{"compound": "NbIrGe", "space_group": "Pnma", "method": "DFT-r2SCAN", "calculated VBM–CBM gap [eV]": 0.00}